Calculated properties

Task: estimate the r²SCAN result for monoclinic C<sub>5</sub>Nb<sub>6</sub>.
Answer: interband ε<sub>2</sub> at 0.5 eV 71, interband ε<sub>2</sub> at 0.75 eV 48, interband ε<sub>2</sub> at 1 eV 40, interband ε<sub>2</sub> at 1.25 eV 40, interband ε<sub>2</sub> at 1.5 eV 35 and interband ε<sub>2</sub> at 2 eV 26

Q: What does r²SCAN give for the Fe-Zn compound Fe<sub>3</sub>Zn<sub>4</sub> in #139?
A: The CIELAB lightness L* is 79, the CIELAB a* is 2, the CIELAB b* is 6 and the colour coordinate C* (CIELAB) is 6.